Computed values

compound	system	theory	remark	optical permittivity perpendicular to c	optical permittivity along c
boron-doped wurtzite GaN (8.33% of cation sites)	(0001) film at 0% biaxial strain, one quasi-random Ga44B4N48 cell	DFT-r2SCAN	the same calculation in r2SCAN+rVV10 missed its lab check	5.37	5.54
gadolinium-doped wurtzite GaN (33.3% of cation sites)	(0001) film at 0% biaxial strain, one quasi-random Ga32Gd16N48 cell	DFT-PBEsol	the same calculation in r2SCAN+rVV10 missed its lab check	6.84	6.90
Ca/Ti co-substituted wurtzite GaN with cation-site fractions of 12.5% Ca and 12.5% Ti	stress-free, one quasi-random Ga36Ca6Ti6N48 cell	DFT-PBEsol	the same calculation in r2SCAN+rVV10 missed its lab check	6.45	6.69
wurtzite Al0.75Sc0.25N with Y on 12.5% of the cation sites	stress-free, one quasi-random Al30Sc12Y6N48 cell	DFT-r2SCAN	the same calculation in r2SCAN+rVV10 missed its lab check	5.10	5.32
Ca/Si co-substituted wurtzite GaN with cation-site fractions of 8.33% Ca and 8.33% Si	stress-free, one quasi-random Ga40Ca4Si4N48 cell	DFT-PBEsol	the same calculation in r2SCAN+rVV10 missed its lab check	5.85	6.04
scandium-doped wurtzite GaN (50% of cation sites)	(0001) film at +1% biaxial strain, one quasi-random Ga24Sc24N48 cell	DFT-r2SCAN	the same calculation in r2SCAN+rVV10 missed its lab check	5.91	6.16
scandium-doped wurtzite GaN (16.7% of cation sites)	stress-free, one quasi-random Ga40Sc8N48 cell	DFT-HSE06	the same calculation in r2SCAN+rVV10 missed its lab check	5.24	5.38
wurtzite Al0.83Sc0.17N with Lu on 4.17% of the cation sites	stress-free, one quasi-random Al38Sc8Lu2N48 cell	DFT-HSE06	the same calculation in r2SCAN+rVV10 missed its lab check	4.54	4.71